Calculated properties

[DFT-PBEsol] cubic AlTi2W in #225: density of states within about 0.4 eV of the Fermi level = 0.674 states/eV per atom
[DFT-PBEsol] rhombohedral Ir3RhY2 in #166, neutral point defect Vac_{Ir}, 24-atom simulation cell, with respect to the elemental phases: formation energy = 2.47 eV